Task: estimate the LDA result for tetragonal Hf1 O6 Pb2 Sn1 in #83.
Answer: average electron effective mass 0.28 mₑ

Q: What does rigid-ion Morse (force field) give for monoclinic Co1 Ni1 O2 in #10 (under biaxial strain of -2% in the (010) plane) (remark: doubtful)?
A: The E_strain is 8.627 meV per atom and the mean biaxial stress (tension positive) is -7.587 GPa.